Computed values

## Zn2GeSiN4 (Pc), +2.25% biaxial strain in the (001) plane, other dimensions held
PBE+D3 results
conduction-band effective mass: 0.24 m0

## GaAl2As3 (Imm2), -2.4% uniaxial strain along [100]
LDA results
conduction-band effective mass: 0.32 m0

## gallium aluminum selenide GaAlSe₃ (C2/m, no. 12), ε_biax = -1% in the (001) plane
PBE results
remark: doubtful: the gap is so narrow that the bands may be inverted
conduction-band effective mass: 0.07 m0

## calcium zinc rhodium oxide CaZnRh₄O₈ (F4̄3m, no. 216)
PBE results
conduction-band effective mass: 0.69 m0

## GaB₃N₃P (Pmm2, no. 25), under 8 GPa
rev-vdW-DF2 results
remark: doubtful
conduction-band effective mass: 0.57 m0

## lead hafnium tin oxide Pb₂HfSnO₆ (P4/mmm, no. 123)
mBJ results
conduction-band effective mass: 0.35 m0

## yttrium lutetium aluminum oxide YLuAl₂O₆ (I4̄2m, no. 121)
AM05 results
conduction-band effective mass: 0.71 m0

## Cs2Te3 (Cmc21)
LDA results
conduction-band effective mass: 0.62 m0

## indium gallium oxide InGaO₃ (R3̄, no. 148), ε_biax = -0.8% in the (0001) plane
PBE+D3(BJ) results
conduction-band effective mass: 0.18 m0

## scandium oxide Sc₂O₃ (R3m, no. 160), -1.2% uniaxial deformation along [112̄0]
r2SCAN results
remark: doubtful
conduction-band effective mass: 0.85 m0

## indium gallium aluminum oxide InGaAl₂O₆ (R3, no. 146), -1.5% uniaxial deformation along [112̄0]
PBEsol results
conduction-band effective mass: 0.31 m0

## Al4TeSe2S (P3), +1% biaxial strain in the (0001) plane
PBE+D3(BJ) results
conduction-band effective mass: 0.47 m0

## moschelite (HgI)
vdW-DF-cx results
conduction-band effective mass: 0.19 m0

## Ga₂MgS₂Se₂ (C2, no. 5), ε_biax = +1.5% in the (001) plane
PBE results
conduction-band effective mass: 0.21 m0

## Ga₄TeSe₃ (P3m1, no. 156)
LDA results
conduction-band effective mass: 0.09 m0

## ZnSiN₂ (R3̄m, no. 166)
PBE results
conduction-band effective mass: 0.43 m0